When Cs4Au2SbAs (Amm2) is calculated with PBEsol (remark: doubtful), the mean electronic relative permittivity is 7.527 and the long-wavelength refractive index (mean over directions) is 2.744.